First-principles data

W substituting for Sc at the coincidence interface of Al3Sc(111) with Ru(0001), one solute atom per 0.87 nm², matched at 3:13 surface cells, rotated by 16.1°, Ru strained by 2.7% and 2.7% | PBEsol (remark: not checked against measurements; an idealized interface, with no sites tried inside the Ru) | segregation energy from a substitutional site in bulk Al3Sc (negative if bound) (most stable site): -1.23 eV